Simulation summary

## monoclinic hafnium(IV) oxide (P2₁/c), technetium replacing hafnium, net spin 1 μB at charge +2 and 2 μB at charge +1
DD-r2SCAN results
remark: such values missed their lab check
vertical optical emission energy, conduction band to defect, charge +2 before capture: 4.29 eV
vertical photoionization energy for electron emission from charge state +1: 6.27 eV